Calculated properties

When rhombohedral Li4RaSb2 (No. 166) is calculated with HSEsol, the calculated band gap Eg is 1.0 eV.
When tetragonal Ti3FeRh2 (No. 123) is calculated with DFT-HSE06, the calculated band gap Eg is 0.0 eV.
We ran DFT-HSE06 on rhombohedral MgAlPSe (No. 160) and found that its calculated band gap Eg is 3.0 eV.
When monoclinic Ac4N2O2BrCl (No. 8) is calculated with DFT-PBEsol, the calculated band gap Eg is 1.6 eV.
When tetragonal Hf2MoIn (No. 123) (pressurized to 2 GPa) is calculated with optB86b-vdW, the calculated band gap Eg is 0.0 eV.
We ran HSE06+D3(BJ) on orthorhombic SiC (No. 65) (pressurized to 6 GPa) and found that its calculated band gap Eg is 0.0 eV. Measurements on SiC (3C) at ambient pressure find a band gap of 2.3 eV (indirect; same value listed for 0 K and room temperature).
When orthorhombic Si2CSn (No. 42) ((001) biaxial strain, ε = +3.6%) is calculated with DFT (LDA), the calculated band gap Eg is 0.0 eV.
We ran optB88-vdW on rhombohedral Sr2Au3Pb (No. 166) and found that its calculated band gap Eg is 0.0 eV.
When rhombohedral MoS2 (+2% axial strain along [1-100] at fixed cross-section) is calculated with rSCAN, the calculated band gap Eg is 1.0 eV.
We ran HISS on orthorhombic RuNbCN (No. 38) (at the lattice parameters of RuMoCN) and found that its calculated band gap Eg is 0.0 eV.
When tetragonal ZrAgAl2 (No. 123) (at the lattice parameters of ZrCuAl2) is calculated with HISS, the calculated band gap Eg is 0.0 eV.
We ran DFT-HSE06 on cubic La3YO (No. 221) (pressurized to 0.5 GPa) and found that its calculated band gap Eg is 0.0 eV.